Calculated properties

* gallium antimonide (110)/copper indium telluride (110) interface: r2SCAN+rVV10 barrier height for holes going from GaSb to CuInTe2 0.13 eV
* amorphous Zr0.7Al0.3O1.13N0.48 on 4H-SiC: r2SCAN with hybrid band edges (remark: a learned potential made the glass) valence band offset (barrier for holes from 4H-SiC into Zr0.7Al0.3O1.13N0.48) 1.19 eV